PBEsol on r2SCAN geometries gives Ni impurity in orthorhombic TiSi (Pnma, No. 62) (element-rich limits at μi = μi(pure element) or where a vacancy formation energy reaches zero, other compounds neglected) (remark: the same calculation in r2SCAN missed its lab check; this route is in doubt) an equilibrium activation energy Q for diffusion via Si vacancies in the Ti-rich limit, measured from its lowest-energy site of 3.97 eV and an equilibrium activation energy Q for diffusion via Si vacancies in the Si-rich limit, measured from its lowest-energy site of 6.07 eV.
PBEsol on r2SCAN geometries gives dissolved Ga in ZrSi2 (Cmcm) (rich limits set by the pure elements or spontaneous vacancies, ignoring other compounds) (remark: the same calculation in r2SCAN missed its lab check) an equilibrium activation energy Q for diffusion via Si vacancies in the Zr-rich limit, measured from its lowest-energy site of 1.29 eV and an equilibrium activation energy Q for diffusion via Si vacancies in the Si-rich limit, measured from its lowest-energy site of 2.43 eV.
RPBE on r2SCAN geometries predicts that Sc impurity in cubic RuSi (Pm-3m, No. 221) (element-rich limits at μi = μi(pure element) or where a vacancy formation energy reaches zero, other compounds neglected) (remark: the same calculation in r2SCAN missed its lab check) has an equilibrium activation energy Q for diffusion via Si vacancies in the Ru-rich limit, measured from its lowest-energy site of 3.06 eV and an equilibrium activation energy Q for diffusion via Si vacancies in the Si-rich limit, measured from its lowest-energy site of 3.53 eV.